First-principles data

The recoil ejection of HF from the surface of amorphous HfO2 loaded with 10.0 nm⁻² HF, starting from the bare surface (HF launched as a whole with 1.57 eV along the outward normal, its F having 1 bond to surface Hf and lying 1.84 Å below the outermost atom, 1.19 nm² surface cell, T = 0 K, single trajectory) was studied in r2SCAN molecular dynamics (remark: may be off, as the trajectory didn't conserve energy well; a learned potential made the glass), where its magnetic moment within the HF's atomic spheres (at 13.3 fs) equals 0.00 μB, its magnetic moment within the HF's atomic spheres (at 28.3 fs) equals 0.00 μB, its magnetic moment within the HF's atomic spheres (at 44.8 fs) equals 0.00 μB, its magnetic moment within the HF's atomic spheres (at 65.8 fs) equals 0.00 μB, its magnetic moment within the HF's atomic spheres (at 92.8 fs) equals 0.00 μB and its magnetic moment within the HF's atomic spheres (at 125.8 fs) equals 0.00 μB.